With SevenNet-0 (machine-learned potential), we obtain for In$_2$SeS in Pmn2$_1$ a bulk modulus of 24 GPa. With DFT-PBE, we obtain for TiSi$_2$O$_6$ in C222 (remark: without LO-TO splitting) a highest Γ-point phonon frequency of 1130 cm-1. Calculations on lead selenite in P2$_1$/m (biaxially strained by -1.6% in the (001) plane) with rVV10 yield a softest optical mode frequency at q = 0 (negative if unstable) of 51.14 cm-1. Calculations on the mercury zinc oxide HgZnO$_2$ in P3m1 with DFT-PBEsol yield an average volume per atom of 14.2 A^3/atom. With DFT-PBEsol, we obtain for the gallium aluminum nitride GaAlN$_2$ in P3m1 (+1% uniaxial deformation along [1$\bar{1}$00]) (remark: without LO-TO splitting) a highest Γ-point phonon frequency of 697 cm-1. Calculations on pyrochlore silver tantalate in Fd$\bar{3}$m with r²SCAN+D3(BJ) yield a theoretical bandgap energy of 1.39 eV. Calculations on AlBiFe2O6 in R3 (on the lattice of ScBiFe2O6) with DFT-PBE yield a max. atomic spin moment m$_s$ of 3.576 Bohr magnetons. Calculations on the tin lead zirconium oxide Sn$_2$PbZrO$_6$ in Fm$\bar{3}$m with DFT-PBEsol yield a calculated density of 7.243 g/cm³, a mean nearest-neighbor separation of 2.238 Å, a cell parameter a of 8.337 Å and an average nearest-neighbor distance at the 12-coordinate Sn site of 2.948 Å.